Computed values

monoclinic HfO₂ in P2₁/c, nearest-neighbor Sn_Hf–Liᵢ pair, charge 0, spin 1/2, about C1 symmetry, nucleus: Hf with 7 O at 2.03 to 2.27 Å, 3.94 Å from the atom with the most spin by HSE06 (remark: this charge is never the stable one; the isotropic part lacks core polarization) => isotropic hyperfine coupling constant of ¹⁷⁷Hf 10.4 MHz, ¹⁷⁷Hf anisotropic hyperfine parameter b (A∥ = a + 2b) 0.80 MHz